DFT results

Calculations on orthorhombic Zn₂IrZr (space group Pmmn) with r2SCAN yield an average Bader charge of Zr of 1.64 e, an average Bader charge of Ir of -1.61 e and an average Bader charge of Zn of -0.01 e.
With r2SCAN, we obtain for ZnSn (space group P63/mmc) an average Bader charge of Zn of -0.04 e and an average Bader charge of Sn of 0.04 e.
Calculations on Zr2Ir5Al (space group Pbam) with r2SCAN yield an average Bader charge of Zr of 1.84 e, an average Bader charge of Ir of -1.14 e and an average Bader charge of Al of 2.03 e.
With r2SCAN, we obtain for hexagonal PtIrLa (space group P6̄m2) an average Bader charge of La of 1.72 e, an average Bader charge of Ir of -0.82 e and an average Bader charge of Pt of -0.91 e.